First-principles data

DFT-r2SCAN gives Sr3Hf2O7 [Ccce] a net moment of 0.00 μB per atom.
DFT-r2SCAN gives the (001) surface of Cu2SnSe2S [Cc] a surface energy of 0.32 J/m².
DFT-r2SCAN predicts that Mn6Co5Ga [P3m1, No. 156] has a volume of 11.9 Å³ per atom.
r2SCAN+rVV10 predicts that cotunnite-type PbBr2 [Pnma, No. 62] has an energy of formation of -1.06 eV per atom. Experimentally, it has a formation enthalpy of -66.57 kcal/mol (298.15 K, 3rd law analysis, electromotive force).